DFT results

## intermediate of the gas-phase ligand exchange Co(tmeda)Cl2 + AlH(CH3)2 → CoH(tmeda)Cl + Al(CH3)2Cl, quartet, with both the old and the new bonds; tmeda: tetramethylethylenediamine
ωB97M-V//ωB97X-D3(BJ) results
remark: not checked against measurements
enthalpy at 298 K relative to the separated reactants: -118.4 kJ/mol

## reactant complex of the gas-phase abstraction Rh(EtCp)(CO)2 + F → Rh(cyclo[C(CH2CH2)CHCHCHCH])(CO)2 + HF, doublet
ωB97M-V//ωB97X-D3(BJ) results
remark: not checked against measurements
enthalpy at 298 K relative to the separated reactants: -199.3 kJ/mol

## the reactant complex of the gas-phase ligand exchange Mo(CH2CHCH2)Cp(CO)2 + AlI3 → MoCpI(CO)2 + Al(CH2CHCH2)I2, singlet
r2SCAN-D4//ωB97X-D3(BJ) results
remark: not checked against measurements
enthalpy at 298 K relative to the separated reactants: -89.3 kJ/mol

## an intermediate of the gas-phase ligand exchange Ir(Me-amd)(CO)2 + SiH3N(CH3)2 → Ir(N(CH3)2)(CO)2 + SiH3N(C(CH3)(NCH3))(CH3), singlet, with both the old and the new bonds; Me-amd: N,N'-dimethylacetamidinate
PW6B95-D3(BJ)//ωB97X-D3(BJ) results
remark: not checked against measurements
enthalpy at 298 K relative to the separated reactants: -7.6 kJ/mol

## intermediate of the gas-phase oxidative addition Ru(Me-amd)2(CO) + CH4 → RuH(Me-amd)2(CH3)(CO), singlet, with both the old and the new bonds; Me-amd: N,N'-dimethylacetamidinate
PW6B95-D3(BJ)//ωB97X-D3(BJ) results
remark: not checked against measurements
enthalpy at 298 K relative to the separated reactants: -5.0 kJ/mol

## reactant complex of the gas-phase oxidative addition Ru(chd)(CO)2 + H2S → RuH(chd)(SH)(CO)2, singlet; chd: 1,3-cyclohexadiene
PBE0-D3(BJ)//ωB97X-D3(BJ) results
remark: not checked against measurements
enthalpy at 298 K relative to the separated reactants: -91.8 kJ/mol

## reactant complex of the gas-phase ligand exchange Ru(MeCp)2 + AlCl3 → Ru(MeCp)Cl + Al(MeCp)Cl2, singlet
ωB97M-V//ωB97X-D3(BJ) results
remark: not checked against measurements
enthalpy at 298 K relative to the separated reactants: -69.8 kJ/mol

## pre-reactive complex for the protonolysis reaction SiF₄ + (CH₃)₂NNH₂ → SiF₃NHN(CH₃)₂ + HF in the gas phase, singlet
ωB97M-V//ωB97X-D3(BJ) results
remark: not checked against measurements
enthalpy at 298 K relative to the separated reactants: -53.6 kJ/mol

## the reactant complex of the gas-phase ligand exchange Pt(CH3)2(cod) + AlH(CH3)2 → PtH(CH3)(cod) + Al(CH3)3, singlet; cod: 1,5-cyclooctadiene
r2SCAN-D4//ωB97X-D3(BJ) results
remark: not checked against measurements
enthalpy at 298 K relative to the separated reactants: -53.5 kJ/mol

## the product complex of the gas-phase ligand exchange In(C2H5)Cl2 + Zn(C2H5)2 → In(C2H5)2Cl + Zn(C2H5)Cl, singlet
ωB97M-V//ωB97X-D3(BJ) results
remark: not checked against measurements
enthalpy at 298 K relative to the separated reactants: -147.8 kJ/mol

## product complex (PC) for PtF₅I + HI → PtF₄I₂ + HF (protolysis, gas phase), triplet
r2SCAN-D4//ωB97X-D3(BJ) results
remark: not checked against measurements; strong spin-orbit coupling is left out
enthalpy at 298 K relative to the separated reactants: -177.7 kJ/mol

## product complex for the gas-phase ligand-exchange reaction NbI₅ + Al(C₂H₅)₃ → Nb(C₂H₅)I₄ + Al(C₂H₅)₂I, singlet
r2SCAN-D4//ωB97X-D3(BJ) results
remark: not checked against measurements
enthalpy at 298 K relative to the separated reactants: -94.5 kJ/mol

## entrance-channel complex of the gas-phase Ta(CH₃)₂F₃ + Al(CH₃)₃ → Ta(CH₃)₃F₂ + Al(CH₃)₂F exchange reaction, singlet
ωB97M-V//ωB97X-D3(BJ) results
remark: not checked against measurements
enthalpy at 298 K relative to the separated reactants: -51.9 kJ/mol

## product complex of the gas-phase ligand exchange Cu(iPr-amd) + BCl3 → CuCl + BCl2N(C(CH3)(NCH(CH3)2))(CH(CH3)2), singlet; iPr-amd: N,N'-diisopropylacetamidinate
PW6B95-D3(BJ)//ωB97X-D3(BJ) results
remark: not checked against measurements
enthalpy at 298 K relative to the separated reactants: -289.9 kJ/mol

## the reactant complex of the gas-phase silylation ScCl3 + Si2Cl6 → Sc(SiCl3)Cl2 + SiCl4, singlet
ωB97M-V//ωB97X-D3(BJ) results
remark: not checked against measurements
enthalpy at 298 K relative to the separated reactants: -57.4 kJ/mol

## reactant complex of the gas-phase oxidative addition Rh(acac)(cod) + CH3OH → RhH(CH3O)(acac)(cod), singlet; acac: acetylacetonate, cod: 1,5-cyclooctadiene
ωB97M-V//ωB97X-D3(BJ) results
remark: not checked against measurements
enthalpy at 298 K relative to the separated reactants: -28.9 kJ/mol

## the product complex of the gas-phase ligand exchange Mo((CH3)3CN)2(N(CH3)2)2 + AlH3 → MoH((CH3)3CN)2(N(CH3)2) + AlH2(N(CH3)2), singlet
PBE0-D3(BJ)//ωB97X-D3(BJ) results
remark: not checked against measurements
enthalpy at 298 K relative to the separated reactants: -208.3 kJ/mol

## an intermediate of the gas-phase insertion WF6 + GeH2 → W(GeH2F)F5, singlet, with both the old and the new bonds
ωB97M-V//ωB97X-D3(BJ) results
remark: not checked against measurements
enthalpy at 298 K relative to the separated reactants: -52.7 kJ/mol

## reactant complex of the gas-phase abstraction Ti(N(CH3)2)3Cp + OH → Ti(CH3NCH2)(N(CH3)2)2Cp + H2O, doublet
PW6B95-D3(BJ)//ωB97X-D3(BJ) results
remark: not checked against measurements
enthalpy at 298 K relative to the separated reactants: -166.6 kJ/mol

## reactant complex of the gas-phase protolysis Ru(acac)2(CO)2 + H2O2 → Ru(acac)(OOH)(CO)2 + Hacac, singlet; Hacac: acetylacetone (enol), acac: acetylacetonate
r2SCAN-D4//ωB97X-D3(BJ) results
remark: not checked against measurements
enthalpy at 298 K relative to the separated reactants: -42.5 kJ/mol

## pre-reactive complex for the protonolysis reaction Mo(CH₃O)Cl₄ + CH₃OH → Mo(CH₃O)₂Cl₃ + HCl in the gas phase, doublet
PBE0-D3(BJ)//ωB97X-D3(BJ) results
remark: not checked against measurements
enthalpy at 298 K relative to the separated reactants: -75.9 kJ/mol

## the product complex of the gas-phase ligand exchange Ta(N(CH3)2)5 + Si2H6 → TaH(N(CH3)2)4 + CH3N(CH3)SiH2SiH3, singlet
ωB97M-V//ωB97X-D3(BJ) results
remark: not checked against measurements
enthalpy at 298 K relative to the separated reactants: -12.5 kJ/mol

## pre-reactive complex for the protonolysis reaction Nb(CH₃)₃Cl₂ + N₂H₄ → Nb(NH₂NH)(CH₃)₃Cl + HCl in the gas phase, singlet
r2SCAN-D4//ωB97X-D3(BJ) results
remark: not checked against measurements
enthalpy at 298 K relative to the separated reactants: -55.1 kJ/mol

## the reactant complex of the gas-phase ligand exchange TaF5 + SiCl(CH3)3 → TaClF4 + SiF(CH3)3, singlet
PBE0-D3(BJ)//ωB97X-D3(BJ) results
remark: not checked against measurements
enthalpy at 298 K relative to the separated reactants: -46.2 kJ/mol

## an intermediate of the gas-phase ligand exchange WH2(O)Cl2 + BH3 → WH3(O)Cl + BH2Cl, singlet, with both the old and the new bonds
ωB97M-V//ωB97X-D3(BJ) results
remark: not checked against measurements
enthalpy at 298 K relative to the separated reactants: -86.8 kJ/mol

## the product complex of the gas-phase abstraction WOCl4 + GeH3 → WOCl3 + GeH3Cl, doublet
r2SCAN-D4//ωB97X-D3(BJ) results
remark: not checked against measurements; strong spin-orbit coupling is left out
enthalpy at 298 K relative to the separated reactants: -139.3 kJ/mol

## pre-reactive complex for the protonolysis reaction Al(CH₃)₂Cl + PH₃ → Al(CH₃)₂(PH₂) + HCl in the gas phase, singlet
PW6B95-D3(BJ)//ωB97X-D3(BJ) results
remark: not checked against measurements
enthalpy at 298 K relative to the separated reactants: -49.7 kJ/mol

## product complex of the gas-phase protolysis Rh(MeCp)(chd) + HI → Rh(chd)I + MeCpH, singlet; MeCpH: 1-methylcyclopentadiene, chd: 1,3-cyclohexadiene
r2SCAN-D4//ωB97X-D3(BJ) results
remark: not checked against measurements
enthalpy at 298 K relative to the separated reactants: -54.4 kJ/mol

## reactant complex of the gas-phase protolysis Pt(CH3)(cod)F + HF → Pt(cod)F2 + CH4, singlet; cod: 1,5-cyclooctadiene
r2SCAN-D4//ωB97X-D3(BJ) results
remark: not checked against measurements
enthalpy at 298 K relative to the separated reactants: -62.9 kJ/mol

## product complex of the gas-phase protolysis Ru(CH3)Cp(CO)2 + HI → Ru(CH3)I(CO)2 + CpH, singlet
PBE0-D3(BJ)//ωB97X-D3(BJ) results
remark: not checked against measurements
enthalpy at 298 K relative to the separated reactants: 2.1 kJ/mol

## reactant complex of the gas-phase reaction Ru(cyclo[CHCHCHCHN])(EtCp) + SiF(OSiH3)3 → Ru(cyclo[CHCHCHCHN])F + Si(OSiH3)3(cyclo[C(CH2CH3)CHCHCHCH]), singlet; second reactant: a molecular model of a fluoride; surface modeled: silica
ωB97M-V//ωB97X-D3(BJ) results
remark: not checked against measurements
enthalpy at 298 K relative to the separated reactants: -41.0 kJ/mol

## the reactant complex of the gas-phase abstraction Rh(MeCp)(chd) + CH3 → Rh(cyclo[C(CH2)CHCHCHCH])(chd) + CH4, doublet; chd: 1,3-cyclohexadiene
ωB97M-V//ωB97X-D3(BJ) results
remark: not checked against measurements
enthalpy at 298 K relative to the separated reactants: -2.3 kJ/mol